First-principles data

orthorhombic TaNb3AsP3 [Pmm2, No. 25] (uniaxial strain ε = -1.5% along [100]) was studied in PBEsol, where its longest Ta bond length in the first coordination shell equals 2.532 Å and its strain averaged over the two transverse directions equals 0.496 %.
Within vdW-DF-cx, monoclinic Cd5Hg3Te8 [Pm, No. 6] (Pm atomic arrangement with 46% mixed pairs) (remark: doubtful: it includes the strain energy of another functional's geometry) is found to have an energy relative to the Pm ordering with 33% unlike pairs of 0.635 meV per atom.
Within PBEsol, monoclinic W2Mo2Ge3Si5 [Pm, No. 6] (uniaxial strain ε = +3% along [010]) is found to have an E(ε) − E(0) of 15.45 meV per atom and a σ (uniaxial, tension positive) of 11.67 GPa.
Within PET-OMAD-S (machine-learned potential), monoclinic Ti4SSe4Te3 [Pm, No. 6] (remark: doubtful: it includes the strain energy of another functional's geometry) is found to have a ΔEf of -0.88 eV/atom.
Within LDA, rhombohedral Zn6PAs3 [R-3m, No. 166] is found to have a volume per atom of 18.6 Å³/atom.
Within PBE, monoclinic Al6AsP2Sb3 [Cm, No. 8] (uniaxial strain ε = -1.6% along [001]) is found to have a calculated Eg (direct) of 0.369 eV.
Within PBEsol, body-centered cubic silver is found to have a mean magnitude of the group velocity on the Fermi surface of 13.73 10⁵ m/s, a C11 of 110.1 GPa, a C12 of 120.9 GPa and a C44 of 67.97 GPa.
orthorhombic CoRhO3 [Cmcm, No. 63] was studied in PBE+U, where its largest on-site spin moment equals 2.740 Bohr magnetons.
Within PBEsol, a sheet of GeSnS2Se2 is found to have a conduction band minimum below the vacuum level of 5.62 eV.
Within r2SCAN, orthorhombic HfTa2NbO8 [Imm2, No. 44] (+0.8% isotropic strain within the (100) plane) is found to have a calculated electronic band gap of 0.00 eV.
Hf2NbTiO8 [P-4m2] was studied in PBEsol, where its net spin moment equals 0.00 μB/atom.
orthorhombic MgCd3Se4 [Amm2, No. 38] was studied in PBE, where its effective mass of electrons equals 0.09 m_0.